TiNi4Ag (F-43m, no. 216), at 10 GPa by CHGNet 0.3.0 (machine-learned potential) → cell volume per atom 11.9 Å³ per atom
Mg3Cu3P4 (P-43m, no. 215) by PET-OMat-S (machine-learned potential) → Voigt–Reuss–Hill shear modulus 23.59 GPa, VRH Young's modulus 64.05 GPa, C11 107.3 GPa, C12 58.84 GPa, C44 23.16 GPa, Hill-averaged Poisson ratio 0.358
Cd2HgS2Se (Imm2, no. 44) by PET-MAD-S 1.6 (machine-learned potential) → lowest optical-branch frequency at the BZ center (negative for an imaginary mode) 26.79 cm-1
CaCu2Al (P6_3/mmc, no. 194) by GGA-PBEsol → cell volume per atom 18.6 Å³ per atom
Sc6FeAg2 (Amm2, no. 38) by MACE-MPA-0 (machine-learned potential) (remark: doubtful) → cell volume per atom 20.9 Å³ per atom
ordered Hf0.5Zr1.5NiGeSi (Cm, no. 8), -4.5% biaxial strain parallel to (010) by r²SCAN → d_max from Hf to its first coordination shell 2.970 Å, out-of-plane strain normal to (010) 4.209 %
C10H12P2O4 (P-1, no. 2) by r2SCAN+D4 → electron effective mass m* 1.56 mₑ
CaPb2O5 (C2/c, no. 15) by SevenNet-l3i5 (machine-learned potential) → ΔH_f -1.33 eV per atom